We ran optB86b-vdW on r2SCAN geometries on Rh substituting for N in AlTiN2 in I4_1/amd (an ordered alloy) (remark: not checked against measurements) and found that its solution energy (against bulk Rh and N2) is 7.91 eV.